DFT results

1. CaV2O6 (space group C2/m), La on Ca's site, in the growth that favours it most: r2SCAN with HSE06 band edges (remark: further charges may be stable) E_form at the VBM (q = +1) -2.36 eV, E_form at the VBM (q = 0) 1.18 eV
2. rutile SnO2 (space group P4_2/mnm, no. 136), Sb(Sn), under the most favorable growth conditions for the defect: r2SCAN with HSE06 band edges (remark: further charges may be stable) E_form at the VBM (q = 0) 0.03 eV
3. yttrium scandium nitride Y2ScN3 (space group P-3m1, no. 164), Sc(i), under the most favorable growth conditions for the defect: r2SCAN with HSE06 band edges (remark: further charges may be stable) E_form at the VBM (q = +3) 0.29 eV, E_form at the VBM (q = +2) 1.27 eV, E_form at the VBM (q = +1) 2.26 eV
4. YBi(PO4)2 (space group I-4m2, no. 119), Pb(Bi), under the most favorable growth conditions for the defect: r2SCAN with HSE06 band edges E_form at the VBM (q = +1) 0.02 eV
5. CdMoTeO6 (space group P-42_1m, no. 113), O(i), under the most favorable growth conditions for the defect: r2SCAN+rVV10 with HSE06 band edges E_form at the VBM (q = +2) -0.10 eV, E_form at the VBM (q = +1) 0.92 eV
6. strontium gallium niobium oxide Sr2GaNbO6 (space group I4/m, no. 87), Nb(Ga), under the most favorable growth conditions for the defect: r2SCAN with HSE06 band edges (remark: further charges may be stable) E_form at the VBM (q = +2) -6.75 eV, E_form at the VBM (q = +1) -2.76 eV, E_form at the VBM (q = 0) 1.34 eV, E_form at the VBM (q = -1) 5.59 eV
7. cubic perovskite CsCaF3, S(F), under the most favorable growth conditions for the defect: r2SCAN with HSE06 band edges (remark: further charges may be stable) E_form at the VBM (q = +1) -0.71 eV
8. Sr4Zr3TiO12 (space group P-1), Nb on Zr's site, site 1e at 0.5 0.5 0, in the growth that favours it most: r2SCAN with HSE06 band edges (remark: further charges may be stable) E_form at the VBM (q = +1) -3.78 eV
9. α-Ge3N4, S(N), equilibrated with the material's decomposition phases, lattice site 6c (0.0, 0.68, 0.04): r2SCAN with HSE06 band edges E_form at the VBM (q = +1) -0.04 eV
10. WMoSe4 (space group P-6m2), interstitial Mo, in the growth that favours it most: r2SCAN+rVV10 with HSE06 band edges E_form at the VBM (q = 0) 5.35 eV
11. Ag2Ta4O11 (space group R-3c), Cl on O's site, site 36f at 0.03 0.28 0.53, in equilibrium with the phases into which the crystal would decompose: r2SCAN with HSE06 band edges (remark: further charges may be stable) E_form at the VBM (q = +1) -0.40 eV
12. barium titanium oxide BaTi2O5 (space group Pnma, no. 62), Ti(i), under the most favorable growth conditions for the defect: r2SCAN with HSE06 band edges (remark: further charges may be stable) E_form at the VBM (q = +4) -10.98 eV
13. barium zinc oxide BaZnO2 (space group P3_121, no. 152), Ba(i), under the most favorable growth conditions for the defect: r2SCAN with HSE06 band edges (remark: further charges may be stable) E_form at the VBM (q = +2) -1.96 eV, E_form at the VBM (q = +1) 1.87 eV, E_form at the VBM (q = 0) 5.78 eV
14. copper niobium oxide CuNbO3 (space group C2/m, no. 12), V(Nb), Wyckoff position 4h (0, 0.2, 0.5), at the chemical potential limit most favourable to the defect: r2SCAN with HSE06 band edges E_form at the VBM (q = 0) 5.91 eV, E_form at the VBM (q = -5) 8.99 eV
15. B1 BaSe, N(Se), under the most favorable growth conditions for the defect: r2SCAN+rVV10 with HSE06 band edges E_form at the VBM (q = +3) 0.32 eV
16. Ba10Bi7Sb3O30 (space group P-1), F on O's site, site 2i at 0.37 0.57 0.12, in the growth that favours it most: r2SCAN with HSE06 band edges (remark: further charges may be stable) E_form at the VBM (q = +1) 0.26 eV
17. strontium titanium oxide SrTiO3 (space group R-3c, no. 167), Nb(Ti), under the most favorable growth conditions for the defect: r2SCAN with HSE06 band edges (remark: further charges may be stable; By its imaginary polar vibration the perfect crystal would distort at 0 K, and these numbers are for the undistorted form) E_form at the VBM (q = +1) -3.27 eV, E_form at the VBM (q = 0) 0.13 eV
18. 2H delafossite AgAlO2, Ti(Al), at the chemical potentials of the host's decomposition phases: r2SCAN with HSE06 band edges (remark: further charges may be stable) E_form at the VBM (q = +1) -0.54 eV
19. ThNBr (space group P4/nmm), O on N's site, in the growth that favours it most: r2SCAN+rVV10 with HSE06 band edges (remark: further charges may be stable) E_form at the VBM (q = 0) 0.36 eV
20. Zr2WO4(PO4)2 (space group Pbcn), W on Zr's site, in the growth that favours it most: r2SCAN with HSE06 band edges E_form at the VBM (q = +2) -4.58 eV, E_form at the VBM (q = +1) -1.80 eV, E_form at the VBM (q = 0) 1.88 eV, E_form at the VBM (q = -1) 6.37 eV, E_form at the VBM (q = -2) 11.72 eV
21. SnB4O7 (space group Pmn21), interstitial B, in the growth that favours it most: r2SCAN with HSE06 band edges (remark: further charges may be stable) E_form at the VBM (q = +3) -2.55 eV, E_form at the VBM (q = +2) 0.45 eV, E_form at the VBM (q = +1) 3.90 eV
22. monoclinic Ga2O3, Pb(Ga), 4i site at (0.34, 0, 0.19), under the growth conditions most favorable for the defect: r2SCAN with HSE06 band edges E_form at the VBM (q = +1) -1.08 eV
23. CaTiTeO6 (space group P312), Ti on Te's site, in the growth that favours it most: r2SCAN with HSE06 band edges (remark: further charges may be stable) E_form at the VBM (q = 0) 3.38 eV, E_form at the VBM (q = -1) 4.70 eV, E_form at the VBM (q = -2) 6.63 eV
24. Ba2InSbO6 (space group Fm-3m), interstitial H, in the growth that favours it most: r2SCAN with HSE06 band edges E_form at the VBM (q = 0) 1.18 eV
25. Mg3TeO6 (space group R3, no. 146), O(i), under the most favorable growth conditions for the defect: r2SCAN with HSE06 band edges E_form at the VBM (q = +2) 1.27 eV
26. lead zirconium titanium oxide Pb2ZrTiO6 (space group P4mm, no. 99), Ti(Zr), under the most favorable growth conditions for the defect: r2SCAN with HSE06 band edges E_form at the VBM (q = 0) -0.03 eV
27. Ba2Sc2(B2O5)(BO3)2 (space group C2/c, no. 15), La(Ba), under the most favorable growth conditions for the defect: r2SCAN with HSE06 band edges (remark: further charges may be stable) E_form at the VBM (q = +1) -2.92 eV
28. tetragonal perovskite SrHfO3, N(O), lattice site 4a (0 0 0.25), growth environment most favourable for its incorporation: r2SCAN with HSE06 band edges (remark: The perfect crystal gains by a distortion that a defect or a carrier set off in another calculation, so it is probably unstable at 0 K, and these numbers are for the undistorted form) E_form at the VBM (q = 0) 1.90 eV
29. CaSnO3 (space group R-3), Cr on Sn's site, in the growth that favours it most: r2SCAN with HSE06 band edges E_form at the VBM (q = +1) -0.90 eV, E_form at the VBM (q = 0) 1.01 eV
30. Bi7Nb3O18 (space group P1), Cr on Nb's site, site 1a at 0.83 0.64 0.79, in the growth that favours it most: r2SCAN with HSE06 band edges E_form at the VBM (q = +1) 0.03 eV, E_form at the VBM (q = 0) 1.11 eV, E_form at the VBM (q = -1) 2.51 eV, E_form at the VBM (q = -2) 4.12 eV
31. Ba3SrZn2W2O12 (space group R3m, no. 160), V(W), lattice site 3a (0 0 0.87), growth environment most favourable for its incorporation: r2SCAN with HSE06 band edges E_form at the VBM (q = +3) 1.37 eV, E_form at the VBM (q = +2) 2.94 eV, E_form at the VBM (q = +1) 4.98 eV, E_form at the VBM (q = -1) 8.77 eV, E_form at the VBM (q = -2) 10.89 eV, E_form at the VBM (q = -3) 13.50 eV
32. orthorhombic Ta3N5, Hf(Ta), equilibrated with the material's decomposition phases, lattice site 4c (0, 0.2, 0.25): r2SCAN with HSE06 band edges E_form at the VBM (q = +3) -0.87 eV, E_form at the VBM (q = +2) 0.14 eV, E_form at the VBM (q = +1) 1.42 eV, E_form at the VBM (q = -1) 1.84 eV